Calculations on Mg2La3Cd in Amm2 with r2SCAN yield a mass per unit volume of 5.420 g/cm^3, an average nearest-neighbor distance of 3.265 Å, a unit cell dimension a of 5.028 Å, a unit cell dimension b of 5.049 Å, a cell length c of 13.94 Å and a La–neighbour distance averaged over the 14 closest atoms of 3.676 Å.
With r2SCAN, we obtain for In8Al4P6SbAs5 in Cm a mass per unit volume of 4.604 g/cm^3, an average nearest-neighbor distance of 2.496 Å, a unit cell dimension a of 41.57 Å, a unit cell dimension b of 4.174 Å, a cell length c of 7.211 Å and an angle between the a and c axes of the conventional cell of 99.90 deg.
With r2SCAN, we obtain for Pd5Pt3Si in Imm2 a mass per unit volume of 14.34 g/cm^3, an average nearest-neighbor distance of 2.672 Å, a unit cell dimension a of 3.909 Å, a unit cell dimension b of 8.221 Å, a cell length c of 8.254 Å and a Pd–neighbour distance averaged over the 12 closest atoms of 2.761 Å.
Calculations on Na$_4$Ta$_3$NbSe$_6$Te$_2$ in Cm with PBEsol yield a mass per unit volume of 7.201 g/cm^3, an average nearest-neighbor distance of 2.704 Å, a unit cell dimension a of 31.23 Å, a unit cell dimension b of 3.560 Å, a cell length c of 6.164 Å and an angle between the a and c axes of the conventional cell of 101.4 deg.
Calculations on LaYPt$_4$Ni$_6$ in Immm with r2SCAN yield a mass per unit volume of 11.94 g/cm^3, an average nearest-neighbor distance of 2.610 Å, a unit cell dimension a of 5.114 Å, a unit cell dimension b of 8.342 Å, a cell length c of 8.871 Å and an Y–neighbour distance averaged over the 18 closest atoms of 3.178 Å.
With r2SCAN, we obtain for Nb$_4$Pd$_7$Pt$_5$ in Cm a mass per unit volume of 14.05 g/cm^3, an average nearest-neighbor distance of 2.757 Å, a unit cell dimension a of 9.747 Å, a unit cell dimension b of 9.151 Å, a cell length c of 7.381 Å and an angle between the a and c axes of the conventional cell of 131.3 deg.
Calculations on ZrAuCu$_3$Ni in R3m with r2SCAN yield a mass per unit volume of 10.93 g/cm^3, an average nearest-neighbor distance of 2.563 Å, a unit cell dimension a of 4.878 Å, a cell length c of 11.89 Å, a Cu–neighbour distance averaged over the 6 closest atoms of 2.436 Å and a Ni–neighbour distance averaged over the 6 closest atoms of 2.431 Å.
Calculations on Hf$_2$ZrScAl$_6$ in C2 with r2SCAN yield a mass per unit volume of 5.925 g/cm^3, an average nearest-neighbor distance of 2.724 Å, a unit cell dimension a of 13.87 Å, a unit cell dimension b of 5.537 Å, a cell length c of 9.562 Å and an angle between the a and c axes of the conventional cell of 90.03 deg.
With HSE06, we obtain for Tl2LiAgI2Cl2 in Pmm2 a mass per unit volume of 5.328 g/cm^3, an average nearest-neighbor distance of 2.833 Å, a unit cell dimension a of 4.362 Å, a unit cell dimension b of 5.612 Å, a cell length c of 10.80 Å and a nearest-neighbor distance averaged over I atoms of 3.070 Å.
Calculations on Nb$_4$SeS$_{11}$ in Pm with r2SCAN+D3(BJ) yield a mass per unit volume of 4.424 g/cm^3, an average nearest-neighbor distance of 2.448 Å, a unit cell dimension a of 9.437 Å, a unit cell dimension b of 3.384 Å, a cell length c of 9.821 Å and an angle between the a and c axes of the conventional cell of 106.0 deg.
With PBEsol, we obtain for SrCuFeCoF$_8$ in Cmm2 a mass per unit volume of 4.334 g/cm^3, an average nearest-neighbor distance of 2.020 Å, a unit cell dimension a of 6.985 Å, a unit cell dimension b of 7.255 Å, a cell length c of 6.319 Å and a Co–neighbour distance averaged over the 6 closest atoms of 2.043 Å.
With r2SCAN, we obtain for LuSc$_5$Ru$_4$Al$_2$ in I4/mmm a mass per unit volume of 6.682 g/cm^3, an average nearest-neighbor distance of 2.785 Å, a unit cell dimension a of 4.664 Å, a cell length c of 19.61 Å, a Sc–neighbour distance averaged over the 13 closest atoms of 3.001 Å and a Lu–neighbour distance averaged over the 13 closest atoms of 3.011 Å.
With r2SCAN, we obtain for ordered Mo$_{0.5}$W$_{0.5}$Ti$_{2}$Al$_{3}$ in No. 8 a mass per unit volume of 5.607 g/cm^3, an average nearest-neighbor distance of 2.745 Å, a unit cell dimension a of 7.484 Å, a unit cell dimension b of 8.067 Å, a cell length c of 6.487 Å and an angle between the a and c axes of the conventional cell of 106.8 deg.
Calculations on Ti$_5$VSn$_2$O$_2$ in Amm2 with r2SCAN yield a mass per unit volume of 6.311 g/cm^3, an average nearest-neighbor distance of 2.223 Å, a unit cell dimension a of 8.158 Å, a unit cell dimension b of 3.128 Å, a cell length c of 11.54 Å and a Ti–neighbour distance averaged over the 2 closest atoms of 2.095 Å.
Calculations on BaSrCrNbO$_6$ in F$\bar{4}$3m with HSE06 (remark: not the ground state) yield a mass per unit volume of 6.151 g/cm^3, an average nearest-neighbor distance of 2.147 Å, a unit cell dimension a of 7.953 Å, a Ba–neighbour distance averaged over the 12 closest atoms of 2.812 Å and a Sr–neighbour distance averaged over the 12 closest atoms of 2.812 Å.
Calculations on Mg$_4$Hf$_2$Ti$_2$P$_3$N$_5$ in P1 with r2SCAN yield a mass per unit volume of 5.087 g/cm^3, an average nearest-neighbor distance of 2.090 Å, a unit cell dimension a of 6.579 Å, a unit cell dimension b of 6.784 Å, a cell length c of 6.791 Å and a N–neighbour distance averaged over the 6 closest atoms of 2.418 Å.
With r2SCAN, we obtain for La$_3$Y$_3$P$_2$As$_4$ in C2 a mass per unit volume of 5.439 g/cm^3, an average nearest-neighbor distance of 2.940 Å, a unit cell dimension a of 7.314 Å, a unit cell dimension b of 12.66 Å, a cell length c of 7.313 Å and an angle between the a and c axes of the conventional cell of 109.6 deg.
Calculations on HfZr$_3$Ir$_4$Sb$_4$ in P$\bar{4}$2m with r2SCAN yield a mass per unit volume of 10.95 g/cm^3, an average nearest-neighbor distance of 2.741 Å, a unit cell dimension a of 6.437 Å, a cell length c of 6.251 Å, a Hf–neighbour distance averaged over the 4 closest atoms of 2.701 Å and a Zr–neighbour distance averaged over the 4 closest atoms of 2.766 Å.
With HSE06, we obtain for Zn$_3$CdHg$_2$S$_6$ in P1 a mass per unit volume of 5.506 g/cm^3, an average nearest-neighbor distance of 2.400 Å, a unit cell dimension a of 6.542 Å, a unit cell dimension b of 6.927 Å, a cell length c of 6.931 Å and a Cd–neighbour distance averaged over the 4 closest atoms of 2.531 Å.
Calculations on In$_2$Ga$_6$AsPBi$_6$ in Imm2 with r2SCAN yield a mass per unit volume of 6.800 g/cm^3, an average nearest-neighbor distance of 2.603 Å, a unit cell dimension a of 8.829 Å, a unit cell dimension b of 8.845 Å, a cell length c of 12.56 Å and an As–neighbour distance averaged over the 4 closest atoms of 2.600 Å.
Calculations on Ba$_2$Ag$_2$Cu$_2$Se$_3$S in Cm with HSE06 yield a mass per unit volume of 6.119 g/cm^3, an average nearest-neighbor distance of 2.549 Å, a unit cell dimension a of 14.04 Å, a unit cell dimension b of 6.014 Å, a cell length c of 5.698 Å and an angle between the a and c axes of the conventional cell of 90.19 deg.
With r2SCAN, we obtain for In$_2$BiSe$_4$ in Imma a mass per unit volume of 6.035 g/cm^3, an average nearest-neighbor distance of 2.751 Å, a unit cell dimension a of 8.323 Å, a unit cell dimension b of 8.432 Å, a cell length c of 11.83 Å and a Se–neighbour distance averaged over the 4 closest atoms of 2.842 Å.
Calculations on Ag$_4$ZnCdGe$_2$Se$_6$Te$_2$ in Pm with r2SCAN yield a mass per unit volume of 5.664 g/cm^3, an average nearest-neighbor distance of 2.491 Å, a unit cell dimension a of 7.548 Å, a unit cell dimension b of 8.166 Å, a cell length c of 7.573 Å and an angle between the a and c axes of the conventional cell of 111.3 deg.
Calculations on Pb$_{10}$Mg$_2$Te$_3$Se$_6$S$_3$ in I4/mmm with HSE06 yield a mass per unit volume of 7.340 g/cm^3, an average nearest-neighbor distance of 2.893 Å, a unit cell dimension a of 6.189 Å, a cell length c of 36.30 Å, a nearest-neighbor distance averaged over S atoms of 2.640 Å and a nearest-neighbor distance averaged over Te atoms of 2.973 Å.